- Y4PtGa3 (Imm2): optB88-vdW (remark: doubtful: it includes the strain energy of another functional's geometry) E_form -0.85 eV per atom
- Hf3Ta3In2 (I4mm): SOGGA E_form -0.11 eV per atom